Ag$_2$AuPd (P-3m1) was studied in MACE-MPA-0 (machine-learned potential), where its heat of formation equals 0.23 eV atom⁻¹.
AlAgPtSc (F-43m) (lattice fixed to that of ScPtCuAl) was studied in WC, where its calculated electronic band gap equals 0.00 eV.
Within MS-PBEl, CdCu$_7$ (Fm-3m) (under uniaxial strain of +1.5% in the [001] direction) is found to have a density of states within about 0.2 eV of the Fermi energy of 0.314 states/eV per atom.
Within evGW@r2SCAN, AuSrO$_2$ (C2/m) (under uniaxial strain of -1% in the [010] direction) is found to have a calculated electronic band gap of 3.68 eV.
Sn$_2$MgSrSe$_4$ (Imma) (Imma-ordered, unlike-pair fraction 62%) was studied in DFT-PBEsol, where its total-energy difference E − E(ordered P2/m) equals -25.24 meV per atom.
Zr2V2Ge3 (C2/m) was studied in DFT (r2SCAN), where its average volume per atom equals 17.0 Å³ per atom.
AgSbS$_2$ (Pnma) ((010) in-plane biaxial strain of -0.5%) was studied in PET-OMat-S+D3(BJ) (machine-learned potential), where its strain energy per atom equals 0.289 meV per atom and its mean biaxial stress (tension positive) equals -0.396 GPa.
Within DFT (r2SCAN), AlCr$_4$N$_3$ (P6$_3$/mmc) is found to have a total magnetic moment per atom of 1.30 μB per atom.
Within DFT-PBEsol, W$_2$HfN$_3$ (P2$_1$/m) is found to have a frequency of the lowest Γ-point optical mode (negative values denote imaginary frequencies) of 109.8 1/cm.
ZnHg$_2$STe$_2$ (I-4m2) was studied in DFT-PBEsol, where its compression modulus equals 50 GPa.
NbHfCGe (P-3m1) ((11-20) in-plane biaxial strain of -2.4%) was studied in PET-OMat-S (machine-learned potential), where its strain energy per atom equals 20.50 meV per atom and its mean biaxial stress (tension positive) equals -9.136 GPa.
Within hybrid DFT (HSE06), Zn$_2$HgCdTe$_4$ (Pm) (ε$_{biax}$ = +2.4% in the (001) plane, all other strains zero) is found to have a calculated electronic band gap of 0.98 eV.
SnPbS$_2$ (Amm2) (ε$_{biax}$ = +2% in the (001) plane, all other strains zero) was studied in DFT (r2SCAN), where its harmonic mean of the directional hole effective masses equals 0.241 mₑ.
V$_2$CdO$_6$ (Amm2) was studied in DFT-PBEsol, where its ε(0) equals 13.9.
Within DFT-PBEsol, anti-K2NiF4-type Bi$_2$Ca$_4$O (under uniaxial strain of +0.5% in the [100] direction) is found to have a harmonic mean of the directional hole effective masses of 0.177 mₑ, a strain energy per atom of 0.134 meV per atom and a uniaxial normal stress (compression negative) of 0.438 GPa.
Within DFT-PBEsol, Zn$_7$MgO$_8$ (Cm) (ε$_{biax}$ = +1.6% in the (100) plane, all other strains zero) is found to have an electron band mass of 0.16 mₑ.
SrBa$_2$Cl$_6$ (P-62m) was studied in SevenNet-l3i5 (machine-learned potential), where its average volume per atom equals 28.8 Å³ per atom.
TiIn$_2$BiTe$_6$ (Cm) was studied in r2SCAN+D3(BJ), where its average volume per atom equals 31.3 Å³ per atom.
Within hybrid DFT (HSE06), Zn$_3$Ni$_7$ (C2/m) (opposite spins on successive (010) layers) (remark: doubtful: it includes the strain energy of another functional's geometry) is found to have a total energy relative to the FM-initialised calculation of 5.70 meV per Ni atom.
AgTi$_4$Hf$_2$Sb (Pm) was studied in PET-OMat-S (machine-learned potential), where its heat of formation equals -0.15 eV atom⁻¹.
Within mBJ, titanite-type CaSi$_2$O$_5$ (C2/c) (remark: doubtful) is found to have a harmonic mean of the directional hole effective masses of 3.056 mₑ.
Zn$_2$HgPbSe$_4$ (P3m1) was studied in hybrid DFT (HSE06), where its calculated direct band gap equals 1.728 eV and its harmonic mean of the directional hole effective masses equals 0.643 mₑ.
Within DFT (r2SCAN), InCo$_6$Sb (P4/mmm) is found to have a total magnetic moment per atom of 1.26 μB per atom.
Within AM05, ZnNiFe$_2$C (P4/mmm) (parallel magnetic moments) is found to have a total magnetic moment per atom of 0.55 μB per atom.
NiPt$_2$Sc (I4/mmm) was studied in DFT (r2SCAN), where its density of states within about 0.2 eV of the Fermi energy equals 1.014 states/eV per atom, its mean magnitude of the group velocity on the Fermi surface equals 2.469 10⁵ m/s, its near-E$_F$ spin polarization equals -68.52 % and its largest local magnetic moment (spin contribution) equals 0.729 μB.
Within DFT (r2SCAN), Mn2Co4SiGe (P4/mmm) (-2% biaxial strain in the (001) plane) is found to have an average volume per atom of 11.0 Å³ per atom.
Within LDA (VWN), RuTa$_2$Ge$_2$ (P4/mbm) is found to have a density of states within about 0.2 eV of the Fermi energy of 0.303 states/eV per atom.
Ba3As2S8 (P-3m1) (+1.5% biaxial strain in the (0001) plane, other dimensions held) was studied in hybrid DFT (HSE06), where its absorption edge at α = 10 μm⁻¹ equals 3.981 eV, its optical reflectivity at a wavelength of 589 nm equals 15.78 %, its real refractive index (589 nm) equals 2.318, its optical extinction coefficient at a wavelength of 589 nm equals 0.000, its real refractive index (193 nm) equals 2.863 and its optical extinction coefficient at a wavelength of 193 nm equals 1.290.
Mo$_5$AlTi (Fmm2) (P = 3 GPa) was studied in EAM (force field), where its average volume per atom equals 15.9 Å³ per atom.
bromoform (CHBr$_3$) (P6$_3$) (P = 4 GPa) was studied in HSE06+BSE, where its binding energy E$_b$ of the lowest-energy direct exciton equals 1.115 eV, its photon energy of the first optically allowed exciton resonance equals 4.059 eV and its n at 589 nm including e–h interaction equals 2.191.
Within SevenNet-0 (machine-learned potential), PdNb$_5$ (Cmmm) is found to have an average volume per atom of 17.8 Å³ per atom.
Within DFT-PBEsol, Pb$_2$CuBa (Cmcm) is found to have a Θ$_D$ (elastic) of 171.1 K.